HZO (space group #7), complex formed by an Al-for-Hf substitution and an Y-for-Zr substitution (Al(Hf)–Y(Zr)), polar orthorhombic phase, Hf and Zr in alternate (001) planes, charge -1, spin 1/2, about C1 symmetry, nucleus: O with 1 Al at 1.98 Å, 1 Hf at 2.05 Å and 1 Zr at 2.21 Å, 2.47 Å from the atom with the most spin by r2SCAN on HSE06 geometries (remark: this charge is never the stable one; in a test radical the isotropic part was over 25% off the all-electron value) => isotropic ¹⁷O hyperfine coupling a -30.1 MHz, axial ¹⁷O hyperfine coupling b (A∥ = a + 2b) -22.6 MHz
monoclinic hafnium oxide (space group #14), complex formed by a Si-for-Hf substitution and a Zr-for-Hf substitution (Si(Hf)–Zr(Hf)), charge +1, spin 1/2, about C1 symmetry, nucleus: O with 3 Hf at 2.07 to 2.18 Å and 1 O at 2.18 Å, with the most spin by PBEsol on HSE06 geometries => isotropic ¹⁷O hyperfine coupling a -48.2 MHz, axial ¹⁷O hyperfine coupling b (A∥ = a + 2b) -70.0 MHz, quadrupole coupling eQVzz/h of ¹⁷O -6.02 MHz, net spin on the atom (in its Voronoi cell) 0.442 electrons
α-alumina (space group #167), complex formed by a La-for-Al substitution and a La-for-Al substitution (La(Al)–La(Al)), charge -1, spin 1/2, about C1 symmetry, nucleus: O with 4 Al at 1.87 to 2.04 Å, 3.04 Å from the atom with the most spin by r2SCAN on HSE06 geometries (remark: in a test radical the isotropic part was over 25% off the all-electron value) => isotropic ¹⁷O hyperfine coupling a -19.5 MHz, axial ¹⁷O hyperfine coupling b (A∥ = a + 2b) -0.87 MHz
magnesium oxide (space group #225), complex formed by an Al-for-Mg substitution and a Sc-for-Mg substitution (Al(Mg)–Sc(Mg)), charge +1, spin 1/2, about C2v symmetry, nucleus: O with 5 Mg at 2.03 to 2.12 Å and 1 Sc at 2.20 Å, 2.2 Å from the atom with the most spin, mean of 2 alike by DD-PBE0 on HSE06 geometries => isotropic ¹⁷O hyperfine coupling a -6.49 MHz, axial ¹⁷O hyperfine coupling b (A∥ = a + 2b) -4.76 MHz, quadrupole coupling eQVzz/h of ¹⁷O -0.65 MHz, net spin on the atom (in its Voronoi cell) 0.043 electrons